Task: estimate the r2SCAN result for GdMnCoCu3 (Amm2).
Answer: bulk modulus 106 GPa